DFT results

crystal; system; method; remark; standard Gibbs energy change at 25 °C [kJ/mol]
aqueous conversion of [Fe(CH3N5)2(OH)2(H2O)2]⁺ (distorted octahedral, sextet, ligand bound by 2 ring N, protonated at ring N ×2) to [Fe(CH2N5)(CH3N5)(OH)(H2O)3]⁺ (octahedral, sextet, ligand bound by 2 ring N, protonated at ring N); "balanced by liquid water; ligand, in any protonation state: 5-aminotetrazolate"; LC-ωPBE-D3(BJ)/SMD//B3LYP-D4 with no outer waters; not checked against measurements; 3.4
the aqueous conversion of [SnCl(OH)3(H2O)2] (distorted octahedral, singlet) to [SnCl(OH)3(H2O)] (trigonal bipyramidal, singlet); balanced by liquid water; ωB97M-V/SMD//B3LYP-D4 with no outer waters; not checked against measurements; 4.6
aqueous conversion of [Fe(C2H3N3)2(H2O)4]³⁺ (octahedral, sextet, ligand bound by 2 ring N, protonated at ring N ×2) to [Fe(C2H3N3)(C2H4N3)(OH)(H2O)3]³⁺ (octahedral, sextet, ligand bound by 2 ring N, protonated at ring N ×3); "balanced by liquid water; ligand, in any protonation state: 1,2,4-triazole"; ωB97M-V/SMD//B3LYP-D4 with no outer waters; not checked against measurements; -6.2
aqueous conversion of [ZrF(OH)4(H2O)]⁻ (distorted octahedral, singlet) to [ZrF(OH)4]⁻ (trigonal bipyramidal, singlet); balanced by liquid water; LC-ωPBE-D3(BJ)/SMD//B3LYP-D4 with no outer waters; not checked against measurements; 4.1
the aqueous conversion of [Bi(C4H4O6)(H2O)5]⁺ (distorted pentagonal bipyramidal, singlet, ligand bound by 1 alcohol O and 1 carboxyl O, protonated at alcohol O and carboxyl O) to [Bi(C4H4O6)(H2O)4]⁺ (octahedral, singlet, ligand bound by 1 alcohol O and 1 carboxyl O, protonated at alcohol O and carboxyl O); "balanced by liquid water; ligand, in any protonation state: L-tartrate"; PBE0-D3(BJ)/SMD//B3LYP-D4 with no outer waters; not checked against measurements; -3.4
the aqueous conversion of [Zr(HPO4)(H2PO4)(OH)(H2O)5] (dodecahedral, singlet, ligand bound by 2 phosphoryl O, protonated at phosphoryl O ×3) to [Zr(HPO4)(H2PO4)(OH)(H2O)4] (capped trigonal prismatic, singlet, ligand bound by 2 phosphoryl O, protonated at phosphoryl O ×3); "balanced by liquid water; ligand, in any protonation state: phosphate"; ωB97M-V/SMD//B3LYP-D4 with 12 explicit outer waters and a learned potential's vibrations; "not checked against measurements; unsure by about 10 kJ/mol"; 1.0
aqueous conversion of [Y(HO2)2(H2O)5]⁺ (distorted tricapped trigonal prismatic, singlet, ligand bound by 2 O and 2 OH, protonated at coordinated O ×2) to [Y(HO2)2(H2O)4]⁺ (dodecahedral, singlet, ligand bound by 2 O and 2 OH, protonated at coordinated O ×2); "balanced by liquid water; ligand, in any protonation state: peroxide"; LC-ωPBE-D3(BJ)/SMD//B3LYP-D4 with no outer waters; not checked against measurements; -18.3
aqueous conversion of [Nb(SO4)(OH)3(H2O)2] (distorted octahedral, singlet, ligand bound by 1 sulfuryl O) to [NbO(SO4)(OH)(H2O)3] (pentagonal bipyramidal, singlet, ligand bound by 2 sulfuryl O); "balanced by liquid water; ligand, in any protonation state: sulfate"; PBE0-D3(BJ)/SMD//B3LYP-D4 with no outer waters; not checked against measurements; 4.4